| Formula | System | Functional | Remark | ΔE of ligand uptake [eV] |
|---|---|---|---|---|
| fluorinated monoclinic ZrO2(-111) surface at a F coverage of 18.0 nm⁻² | reaction Zr* + F* + Hdmae(g) → Zr(dmae)* + HF(g) (dmae = 2-dimethylaminoethoxide) at a top Zr atom (originally bonded to 6 F; already out on the surface, 6.4 Å from its lattice site), for a reconstructed variant of the surface, lateral cell area 1.33 nm² | r2SCAN+rVV10 | not checked against measurements; the surface has many rebuilt forms, and lower ones may exist; the surface is metastable, as it has a lower form | -1.01 |
| α-AlF3(01-12) at its fivefold site | reaction Al* + F* + iPrOH(g) → Al(OiPr)* + HF(g) at a top Al atom (originally bonded to 5 F), 1.92 nm² cell | RPBE//r2SCAN+rVV10 | not checked against measurements | 0.77 |